Calculated properties

Calculations on Hf3Mn3Ru4Ir2 in P4/mmm with r²SCAN-L yield a magnetization M of 0.97 μB/atom.
Calculations on V$_{3}$Re$_{4}$Si in Pmmm, orthorhombic with PBEsol yield an E$_{form}$ of -0.35 eV/atom.
With BEEF-vdW, we obtain for TiMnPd6 in P4/mmm a V/N of 15.5 Å³ per atom.
With r2SCAN, we obtain for Ba2Zn7Ge in P-4m2 a density of 6.114 g/cc, a mean distance to the closest neighbouring atom of 2.782 angstrom, a cell parameter a of 4.511 angstrom, a lattice constant c of 10.74 angstrom and an average nearest-neighbor distance at the 4-coordinate Ge site of 2.637 angstrom.
With r2SCAN, we obtain for V$_{5}$B$_{6}$ in Cmmm, orthorhombic (+2.4% biaxial strain in the (001) plane) a distance from V to its farthest first-shell neighbor of 2.374 angstrom and a (001) out-of-plane strain of -1.252 %.
With PBEsol, we obtain for Ca$_{3}$FeRuO$_{8}$ in R3m, rhombohedral (remark: doubtful) a V/N of 12.7 Å³ per atom.
With PBEsol, we obtain for MgPd$_{4}$O$_{8}$ in R$\bar{3}$m, rhombohedral a V/N of 12.4 Å³ per atom.
With PBEsol, we obtain for Pb$_{3}$Be$_{3}$S$_{2}$Se$_{4}$ in Cm, monoclinic a V/N of 24.3 Å³ per atom.